First-principles data

Compound	Space group	Method	Remark	Excess enthalpy over a mechanical mixture of Pm-3m BaTaO3 and Pm-3m CaTaO3 [meV/atom]
BaCaTa2O6	Fm-3m	DFT-PBE	doubtful: it includes the strain energy of another functional's geometry	10.13